Simulation summary

- Rb2K3NaCl6 (C2/m): r2SCAN+rVV10 electrons per atom (filled shells, Rb 4p) 6.0, band centre from the valence band top (filled shells, Rb 4p) -8.09 eV, electrons per atom (filled shells, K 3p) 6.0, band centre from the valence band top (filled shells, K 3p) -10.90 eV, electrons per atom (filled shells, Cl 3p) 5.8, band centre from the valence band top (filled shells, Cl 3p) -0.47 eV
- Sr8Rh3TiO16 (I-42m): r2SCAN electrons per atom (filled shells, Rh 4d) 6.9, band centre from the Fermi level (filled shells, Rh 4d) -3.60 eV, electrons per atom (filled shells, Ti 3d) 2.0, band centre from the Fermi level (filled shells, Ti 3d) -4.10 eV, electrons per atom (filled shells, O 2p) 5.1, band centre from the Fermi level (filled shells, O 2p) -3.00 eV
- barium molybdate (BaMoO4) (C2/m): r2SCAN electrons per atom (filled shells, Ba 5p) 5.9, band centre from the valence band top (filled shells, Ba 5p) -10.04 eV, electrons per atom (filled shells, Mo 4d) 3.5, band centre from the valence band top (filled shells, Mo 4d) -3.51 eV, electrons per atom (filled shells, O 2p) 4.9, band centre from the valence band top (filled shells, O 2p) -1.82 eV
- K-type europium disilicate: r2SCAN electrons per atom (filled shells, Eu 5d) 1.1, band centre from the valence band top (filled shells, Eu 5d) -3.14 eV, electrons per atom (filled shells, Eu 4f) 6.2, band centre from the valence band top (filled shells, Eu 4f) -1.08 eV, electrons per atom (filled shells, Si 3p) 0.9, band centre from the valence band top (filled shells, Si 3p) -4.31 eV
- CsVF5 (C2/c): r2SCAN+U electrons per atom (filled shells, Cs 5p) 6.0, band centre from the valence band top (filled shells, Cs 5p) -6.02 eV, electrons per atom (filled shells, V 3d) 2.7, band centre from the valence band top (filled shells, V 3d) -3.92 eV, electrons per atom (filled shells, F 2p) 5.6, band centre from the valence band top (filled shells, F 2p) -3.84 eV
- RbK3Cr2O8 (P-3m1): r2SCAN electrons per atom (filled shells, O 2p) 4.8, band centre from the valence band top (filled shells, O 2p) -1.63 eV
- RbCaCrCl6 (P-31c): r2SCAN+U+rVV10 electrons per atom (filled shells, Rb 4p) 6.0, band centre from the valence band top (filled shells, Rb 4p) -8.44 eV, electrons per atom (filled shells, Cr 3d) 4.4, band centre from the valence band top (filled shells, Cr 3d) -1.79 eV, electrons per atom (filled shells, Cl 3p) 5.6, band centre from the valence band top (filled shells, Cl 3p) -1.41 eV
- La3ZnAlSe7 (P6_3): r2SCAN+rVV10 electrons per atom (filled shells, Se 4p) 4.7, band centre from the valence band top (filled shells, Se 4p) -2.02 eV
- Sc4MgFe (F-43m): r2SCAN electrons per atom (filled shells, Sc 3d) 1.9, band centre from the Fermi level (filled shells, Sc 3d) -1.15 eV, electrons per atom (filled shells, Fe 3d) 6.9, band centre from the Fermi level (filled shells, Fe 3d) -2.08 eV
- V(C4O4)F·2H2O (P21/c): r2SCAN+U+rVV10 electrons per atom (filled shells, O 2p) 4.8, band centre from the valence band top (filled shells, O 2p) -5.04 eV, electrons per atom (filled shells, F 2p) 5.6, band centre from the valence band top (filled shells, F 2p) -5.45 eV
- SrMgAu (Pnma): r2SCAN electrons per atom (filled shells, Au 5d) 9.8, band centre from the Fermi level (filled shells, Au 5d) -4.81 eV
- Ba3Pb2TeO9 (P-1): r2SCAN electrons per atom (filled shells, Ba 5p) 5.9, band centre from the valence band top (filled shells, Ba 5p) -11.70 eV, electrons per atom (filled shells, Pb 6s) 1.4, band centre from the valence band top (filled shells, Pb 6s) -6.43 eV, electrons per atom (filled shells, Pb 6p) 0.9, band centre from the valence band top (filled shells, Pb 6p) -4.22 eV
- Rh2GeBi (Pmc2_1): r2SCAN electrons per atom (filled shells, Rh 4d) 8.4, band centre from the Fermi level (filled shells, Rh 4d) -2.62 eV, electrons per atom (filled shells, Ge 4s) 1.5, band centre from the Fermi level (filled shells, Ge 4s) -8.95 eV, electrons per atom (filled shells, Ge 4p) 2.5, band centre from the Fermi level (filled shells, Ge 4p) -3.62 eV
- C12H13IN2O4 (P21): r2SCAN+rVV10 electrons per atom (filled shells, N 2p) 3.6, band centre from the valence band top (filled shells, N 2p) -6.18 eV, electrons per atom (filled shells, I 5p) 4.9, band centre from the valence band top (filled shells, I 5p) -2.09 eV
- BaSrAu4 (P6/mmm): r2SCAN electrons per atom (filled shells, Ba 5p) 6.0, band centre from the Fermi level (filled shells, Ba 5p) -14.05 eV, electrons per atom (filled shells, Au 5d) 9.8, band centre from the Fermi level (filled shells, Au 5d) -4.45 eV
- CuPdPt2O6 (Cmmm): r2SCAN+U electrons per atom (filled shells, O 2p) 4.9, band centre from the valence band top (filled shells, O 2p) -5.05 eV
- LiBiNiF6 (P4_2nm): r2SCAN+U electrons per atom (filled shells, Bi 6s) 1.9, band centre from the valence band top (filled shells, Bi 6s) -7.32 eV, electrons per atom (filled shells, Bi 6p) 0.9, band centre from the valence band top (filled shells, Bi 6p) -4.37 eV, electrons per atom (filled shells, Ni 3d) 8.1, band centre from the valence band top (filled shells, Ni 3d) -1.96 eV
- Ca2Ir2GeSi (P4mm): r2SCAN electrons per atom (filled shells, Ir 5d) 8.2, band centre from the Fermi level (filled shells, Ir 5d) -3.41 eV, electrons per atom (filled shells, Ge 4s) 1.6, band centre from the Fermi level (filled shells, Ge 4s) -9.37 eV, electrons per atom (filled shells, Ge 4p) 3.4, band centre from the Fermi level (filled shells, Ge 4p) -3.58 eV
- Sc2PtB6 (Pbam): r2SCAN electrons per atom (filled shells, Sc 3d) 1.9, band centre from the Fermi level (filled shells, Sc 3d) -3.43 eV, electrons per atom (filled shells, Pt 5d) 8.5, band centre from the Fermi level (filled shells, Pt 5d) -5.64 eV, electrons per atom (filled shells, B 2p) 2.6, band centre from the Fermi level (filled shells, B 2p) -5.17 eV
- NaSnVO5 (C2/c): r2SCAN electrons per atom (filled shells, Sn 5s) 0.6, band centre from the valence band top (filled shells, Sn 5s) -6.42 eV, electrons per atom (filled shells, Sn 5p) 0.8, band centre from the valence band top (filled shells, Sn 5p) -3.93 eV, electrons per atom (filled shells, V 3d) 2.9, band centre from the valence band top (filled shells, V 3d) -3.45 eV
- CoPtTe4 (C2/m): r2SCAN+rVV10 electrons per atom (filled shells, Te 5p) 4.1, band centre from the Fermi level (filled shells, Te 5p) -3.48 eV
- SrC8 (Fddd): r2SCAN electrons per atom (filled shells, C 2p) 3.0, band centre from the Fermi level (filled shells, C 2p) -7.84 eV
- Ba2CaNpS6 (P2_1/c): r2SCAN+rVV10 electrons per atom (filled shells, Ba 5p) 6.0, band centre from the valence band top (filled shells, Ba 5p) -11.80 eV, electrons per atom (filled shells, Np 6d) 2.9, electrons per atom (filled shells, Np 5f) 3.9, band centre from the valence band top (filled shells, Np 5f) -1.02 eV, electrons per atom (filled shells, S 3p) 4.8
- YMo6Te8 (R-3): r2SCAN+rVV10 electrons per atom (filled shells, Y 4d) 1.9, electrons per atom (filled shells, Mo 4d) 5.3, band centre from the Fermi level (filled shells, Mo 4d) -2.41 eV, electrons per atom (filled shells, Te 5s) 1.7, band centre from the Fermi level (filled shells, Te 5s) -11.66 eV, electrons per atom (filled shells, Te 5p) 4.3
- Cs6PbF8 (R-3): r2SCAN electrons per atom (filled shells, F 2p) 5.8, band centre from the valence band top (filled shells, F 2p) -1.74 eV
- NiIn3 (Cmcm): r2SCAN electrons per atom (filled shells, Ni 3d) 8.9, band centre from the Fermi level (filled shells, Ni 3d) -1.84 eV, electrons per atom (filled shells, In 5s) 1.1, band centre from the Fermi level (filled shells, In 5s) -5.41 eV, electrons per atom (filled shells, In 5p) 2.0, band centre from the Fermi level (filled shells, In 5p) -3.77 eV
- (H3O)CF3SO3 (P2_1/c): r2SCAN+rVV10 electrons per atom (filled shells, O 2p) 4.9, band centre from the valence band top (filled shells, O 2p) -3.11 eV, electrons per atom (filled shells, F 2p) 5.3, band centre from the valence band top (filled shells, F 2p) -4.90 eV
- Ca2Cu4Si3P (P4mm): r2SCAN electrons per atom (filled shells, Cu 3d) 9.7, band centre from the Fermi level (filled shells, Cu 3d) -3.62 eV, electrons per atom (filled shells, Si 3p) 3.5, band centre from the Fermi level (filled shells, Si 3p) -3.28 eV, electrons per atom (filled shells, P 3p) 4.3, band centre from the Fermi level (filled shells, P 3p) -4.17 eV
- KNiFe2Cl8 (C2/m): r2SCAN+U+rVV10 electrons per atom (filled shells, Cl 3p) 5.6, band centre from the Fermi level (filled shells, Cl 3p) -3.10 eV
- Y2InAl2 (Cmmm): r2SCAN electrons per atom (filled shells, Al 3p) 2.2, band centre from the Fermi level (filled shells, Al 3p) -2.57 eV
- LuOsH5 (Cmcm): r2SCAN electrons per atom (filled shells, H 1s) 1.1, band centre from the valence band top (filled shells, H 1s) -5.00 eV
- Y3Mg3Au2Zn (P-62m): r2SCAN electrons per atom (filled shells, Y 4d) 2.3, band centre from the Fermi level (filled shells, Y 4d) -1.92 eV, electrons per atom (filled shells, Au 5d) 9.6, band centre from the Fermi level (filled shells, Au 5d) -5.09 eV, electrons per atom (filled shells, Zn 3d) 10, band centre from the Fermi level (filled shells, Zn 3d) -7.45 eV